## Li3Au (Fm-3m)
r²SCAN results
a-axis length: 6.256 Å
density: 5.907 g/cm3
average nearest-neighbor distance ⟨d_NN⟩: 2.709 Å
measured: a = 6.302 Å (Fe3Al type (D0_3))

## trigonal Br1 Co1 O6 Sr1 (P312), ε_[0001] = -0.5%, uniaxial
r²SCAN results
a-axis length: 4.878 Å
lattice parameter c: 5.413 Å
density: 4.800 g/cm3
average nearest-neighbor distance ⟨d_NN⟩: 1.898 Å
minimum distance from O to its nearest neighbors: 1.817 Å
d_max from O to its first coordination shell: 1.873 Å

## tetragonal Pd3 Pt2 (I4/mmm), under biaxial strain of +1% in the (110) plane
r²SCAN results
a-axis length: 2.762 Å
lattice parameter c: 19.79 Å
density: 15.61 g/cm3
average nearest-neighbor distance ⟨d_NN⟩: 2.761 Å
minimum distance from Pd to its nearest neighbors: 2.760 Å
d_max from Pd to its first coordination shell: 2.801 Å

## tetragonal Ru1 Ti3 Zn2 (P4/mmm)
GGA-PBEsol results
a-axis length: 3.079 Å
lattice parameter c: 9.261 Å
density: 7.100 g/cm3
average nearest-neighbor distance ⟨d_NN⟩: 2.660 Å
Zn–neighbour distance averaged over the 8 closest atoms: 2.686 Å

## MoCl3 (R-3c)
r²SCAN results
a-axis length: 6.119 Å
lattice parameter c: 16.70 Å
density: 3.721 g/cm3
average nearest-neighbor distance ⟨d_NN⟩: 2.454 Å
measured: MoCl3 (α, C2/m): density 3.74 g/cm³

## trigonal Ba1 O6 Pb1 W1 (P312), under an applied pressure of 2 GPa
r²SCAN results
a-axis length: 5.521 Å
lattice parameter c: 5.470 Å
density: 7.179 g/cm3
average nearest-neighbor distance ⟨d_NN⟩: 2.038 Å
minimum distance from O to its nearest neighbors: 1.926 Å
d_max from O to its first coordination shell: 2.159 Å

## trigonal Hf2 S6 Ti1 (P-3m1)
r2SCAN+D3(BJ) results
a-axis length: 3.563 Å
lattice parameter c: 17.43 Å
density: 5.174 g/cm3
average nearest-neighbor distance ⟨d_NN⟩: 2.502 Å

## orthorhombic Ir5 Ru1 (Cmmm), under biaxial strain of +1% in the (001) plane
r²SCAN results
a-axis length: 3.871 Å
lattice constant b: 11.62 Å
lattice parameter c: 3.803 Å
density: 20.63 g/cm3
average nearest-neighbor distance ⟨d_NN⟩: 2.701 Å
minimum distance from Ru to its nearest neighbors: 2.708 Å

## orthorhombic Ni4 Sn1 Y1 (Cmmm)
r²SCAN results
a-axis length: 5.012 Å
lattice constant b: 8.810 Å
lattice parameter c: 4.075 Å
density: 8.166 g/cm3
average nearest-neighbor distance ⟨d_NN⟩: 2.524 Å
Ni–neighbour distance averaged over the 8 closest atoms: 2.530 Å

## MgZnO2 (R3m), -4.5% uniaxial strain along [11-20]
r²SCAN results
a-axis length: 3.247 Å
lattice parameter c: 15.84 Å
density: 4.348 g/cm3
average nearest-neighbor distance ⟨d_NN⟩: 1.957 Å
minimum distance from Zn to its nearest neighbors: 1.969 Å
d_max from Zn to its first coordination shell: 1.978 Å

## hexagonal zirconium nitride (P-62m), under biaxial strain of +1.2% in the (0001) plane
r²SCAN results
a-axis length: 5.541 Å
lattice parameter c: 3.030 Å
density: 6.508 g/cm3
average nearest-neighbor distance ⟨d_NN⟩: 2.231 Å
minimum distance from Zr to its nearest neighbors: 2.210 Å
d_max from Zr to its first coordination shell: 2.273 Å
measured: unstrained ZrN (NaCl type, Fm-3m): density 7.349 g/cm³ (X-ray density)

## tetragonal Cu3 Ta1 Zn2 (P4/mmm)
r²SCAN results
a-axis length: 2.822 Å
lattice parameter c: 9.965 Å
density: 10.51 g/cm3
average nearest-neighbor distance ⟨d_NN⟩: 2.560 Å

## monoclinic chlorine (P2_1/c)
rVV10 results
remark: doubtful
a-axis length: 3.889 Å

## tetragonal Al1 As1 Ga2 Sb2 (I-4m2)
GGA-PBEsol results
a-axis length: 5.331 Å
lattice parameter c: 9.002 Å
density: 6.293 g/cm3
average nearest-neighbor distance ⟨d_NN⟩: 2.744 Å

## trigonal Ag1 Cu1 Pd1 (P3m1)
r²SCAN results
a-axis length: 2.778 Å
lattice parameter c: 6.560 Å
density: 10.52 g/cm3
average nearest-neighbor distance ⟨d_NN⟩: 2.630 Å

## rhombohedral Bi2 Ge1 Sn1 Te5 (R3m), ε_[1-100] = +0.8%, uniaxial
r2SCAN+rVV10 results
a-axis length: 4.347 Å
lattice parameter c: 54.81 Å
density: 6.961 g/cm3
average nearest-neighbor distance ⟨d_NN⟩: 3.004 Å
minimum distance from Sn to its nearest neighbors: 2.964 Å
d_max from Sn to its first coordination shell: 2.972 Å